Calculated properties

compound  symmetry  theory  density of states within about 0.2 eV of the Fermi level [states/eV per atom]
tetragonal La2RhNiB2N2  No. 115  MS0  0.265